r²SCAN run on SrAg2In4 (Pnma) finished: formation enthalpy = -0.30 eV atom⁻¹
r²SCAN run on Ni3Pd (I4/mmm) finished: formation enthalpy = 0.04 eV atom⁻¹
r2SCAN+rVV10 run on C17H17BrO4 (P-1) finished: formation enthalpy = -0.19 eV atom⁻¹
r2SCAN+U run on SrCa7Mn7TiO22 (Cm) finished: formation enthalpy = -2.64 eV atom⁻¹